ordered In₀.₈Ga₀.₂P₀.₄Sb₀.₆ in R3m, +2% (0001) biaxial strain by DFT (r2SCAN) => lowest q = 0 optical phonon frequency ν_opt (minus sign if imaginary) 29.20 cm^-1
MgRhZn in Amm2 by DFT-PBEsol => lowest q = 0 optical phonon frequency ν_opt (minus sign if imaginary) 78.14 cm^-1